First-principles data

## CaBeGe (P-6m2)
anisotropic Eliashberg theory in PBEsol results
superconducting transition temperature from anisotropic Eliashberg theory: 1.0 K